Computed values

## Zr5In (space group P-62m), Mo-on-Zr substitution (MoZr) (next to 2 In and 10 Zr), 1 in 30
PBEsol results
density of states N(E) averaged over approximately EF ± 0.4 eV: 1.048 states/eV per atom

## Hf4S4Se3Te (space group P3m1)
rVV10 results
density of states N(E) averaged over approximately EF ± 0.4 eV: 0.219 states/eV per atom

## CaCoF4 (space group I41/a), (001) surface, 5.5 Å film
HSE06 results
largest single-site spin moment (m_max): 2.655 Bohr magnetons

## (10-10)-oriented Sc6Zr2Ag surface (space group P-62m), 21.8 Å film
PBEsol results
density of states N(E) averaged over approximately EF ± 0.2 eV: 1.370 states/eV per atom

## LaC8 (space group P6/mmm)
WC results
density of states N(E) averaged over approximately EF ± 0.4 eV: 0.196 states/eV per atom

## La2Y2Al3Ga (space group P-4m2)
HSE06 results
density of states N(E) averaged over approximately EF ± 0.4 eV: 0.302 states/eV per atom

## (11-20)-oriented Al5P3AsSb surface (space group R3m), 4.0 Å film
r2SCAN+rVV10 results
EA: 3.7 eV

## (010)-oriented Ge2Sb2SeTe4 surface (space group Cm), 8.9 Å film
r2SCAN+rVV10 results
remark: doubtful: it includes the strain energy of another functional's geometry
specific surface energy: 0.3 J/m²

## TiIrZn2 (space group P21/m), (100) surface, 9.9 Å film
PET-MAD-S 1.6 (machine-learned potential) results
specific surface energy: 1.6 J/m²

## (11-20)-oriented AgAl7 surface (space group R-3m), 7.2 Å film
HSEsol results
calculated energy band gap: 0.0 eV

## In2Sn3S7 (space group P21/m), neutral vacant S site (VS) (site 6 of 7), 48-atom cell, from the pure elements
r2SCAN results
E_f: 1.8 eV

## (110)-oriented TlPS3 surface (space group Immm), 10.2 Å film
HISS results
ionisation energy: 6.7 eV